Computed values

reaction CHCCHCCCH* + O* → CHCCCHCC* + OH* on the Ru(10-11) surface
functional: RPBE//rev-vdW-DF2
reaction barrier referenced to the separately adsorbed reactants: 1.59 eV

reaction CH2CO* + O* → CHCO* + OH* on the W(110) surface
functional: optB88-vdW//rev-vdW-DF2
remark: the same calculation in rev-vdW-DF2 missed its lab check
reaction barrier referenced to the separately adsorbed reactants: 1.70 eV